[PET-OMat-S (machine-learned potential)] orthorhombic MnAl6, point defect Ge_Mn, substitution level 1/6: energy of substitution = 2.55 eV
[optB88-vdW] trigonal Pb5CdSe3Te3 (P3m1), point defect S_Te (site 3 of 3), substitution level 1/12 (remark: doubtful: it includes the strain energy of another functional's geometry): energy of substitution = -0.44 eV
[r²SCAN] YbCoIn5 (P4/mmm), Sn substituting for In (12-fold site), 1 in 20: energy of substitution = -0.06 eV
[PET-OMat-S (machine-learned potential)] M'-type yttrium tantalate, point defect Sn_Y, substitution level 1/4: energy of substitution = 6.79 eV
[PBEsol] triclinic Sn2Ge2Si3 (P1), point defect Sb_Si (site 5 of 6), substitution level 1/12 (remark: doubtful): energy of substitution = 0.58 eV
[PBEsol] InGa2Al2P5 (I-4m2), Sn substituting for Ga, 1 in 6: energy of substitution = 1.63 eV
[AM05] hexagonal ScInS2 (P6_3/mmc), point defect Te_S, substitution level 1/16 (remark: doubtful: it includes the strain energy of another functional's geometry): energy of substitution = 1.38 eV
[r²SCAN] CsLiMnTe2 (I-4m2), Ga substituting for Mn, 1 in 5 (remark: not the ground state): energy of substitution = 1.08 eV
[BLYP] trigonal ordered Ge1.5Si3.5C (P3m1), point defect Sb_Ge (next to 1 Ge and 3 Si), substitution level 1/12 (remark: doubtful: it includes the strain energy of another functional's geometry): energy of substitution = 1.08 eV
[optB88-vdW] orthorhombic Ba2AgIn3Sn4 (C222), point defect Ga_Sn (site 1 of 3), substitution level 1/12 (remark: doubtful: it includes the strain energy of another functional's geometry): energy of substitution = -0.29 eV
[PET-OMat-S (machine-learned potential)] cubic MgPtTe (F-43m), point defect I_Te, substitution level 1/8: energy of substitution = 0.92 eV
[r2SCAN+D3(BJ)] orthorhombic SbN2F5 (Immm), point defect C_N, substitution level 1/8: energy of substitution = 4.54 eV
[PBEsol] rhombohedral bismuth ferrite (R3c), point defect Hf_Fe, substitution level 1/6: energy of substitution = -5.31 eV
[r²SCAN] orthorhombic La4Te7 (Cmm2), point defect Se_Te (5-fold site), substitution level 1/21: energy of substitution = -0.55 eV
[SevenNet-0 (machine-learned potential)] monoclinic Ba2VS4 (P2_1/m), point defect In_V, substitution level 1/4: energy of substitution = 1.08 eV
[rev-vdW-DF2] trigonal AgGaP2Se6 (P-31c), point defect Cd_Ga, substitution level 1/4: energy of substitution = 0.33 eV
[r²SCAN] tetragonal Cs2NaFeCl6 (cesium sodium iron chloride) (I4/mmm), point defect Se_Cl, substitution level 1/18: energy of substitution = 2.84 eV
[r2SCAN+SOC] hexagonal Y7Rh3 (P6_3mc), point defect Lu_Y (site 1 of 3), substitution level 1/28: energy of substitution = -0.12 eV
[HSE06] alpha-MoB2 (P6/mmm), Ga substituting for Mo, 1 in 8: energy of substitution = 2.57 eV
[r2SCAN+SOC] WC-type niobium nitride, point defect Mo_Nb, substitution level 1/18 (remark: doubtful: it includes the strain energy of another functional's geometry): energy of substitution = 1.44 eV
[mBEEF] trigonal ordered InP0.5As0.375Sb0.125 (P3m1), point defect Ge_As (site 3 of 3), substitution level 1/9 (remark: doubtful: it includes the strain energy of another functional's geometry): energy of substitution = 1.34 eV
[optB86b-vdW] β-CuCNS (P6_3mc), point defect Hf_Cu, substitution level 1/8 (remark: doubtful: it includes the strain energy of another functional's geometry): energy of substitution = 2.09 eV
[HSE06] tetragonal Ba2ZrRuO6 (I4/mmm), point defect F_O, substitution level 1/18: energy of substitution = -1.27 eV
[PBEsol] tetragonal SnS2 (tin disulfide) (I4_1/amd), point defect Be_Sn, substitution level 1/8: energy of substitution = 1.49 eV